ordered Rb1.5K0.5Te in P-4m2, no. 115 / r²SCAN+rVV10 / minimum potassium–tellurium bond distance d_min 3.61 angstrom / minimum rubidium–tellurium bond distance d_min 3.61 angstrom
C12H7N3OS in Cc / r²SCAN+rVV10 shifted to the HSE06 gap / refractive index n along [010] at λ = 589 nm 1.78 / RI at 589 nm (3° from the c axis) 1.91 / 589 nm index of refraction with vibration direction approximately normal to (100) 2.05